Calculated properties

r²SCAN+rVV10 predicts that the etch step (*O)3SiCl + Cl2(g) → (*O)2SiCl2 + *OCl (Cl2 breaking the Si-O back bond) on α-cristobalite SiO2(101) at a single-silanol coverage of 4.9 groups/nm² (simulation cell of 1.63 nm²) (remark: so low a frequency is only rough) has a transition-state imaginary frequency ν‡ (lower limit) of 130 cm⁻¹.
r²SCAN+rVV10 predicts that the etch step (*Si)(*SiH)SiF2 + HF(g) + H2O(g) → (*Si)SiF3 + *SiH2 + H2O(g) (HF breaking the Si-Si chain bond, with H2O as the proton's relay; once the site has reacted with 1 HF) on H-terminated Si(110) (one H per surface Si atom) (simulation cell of 1.25 nm²) has a transition-state imaginary frequency ν‡ (lower limit) of 867 cm⁻¹.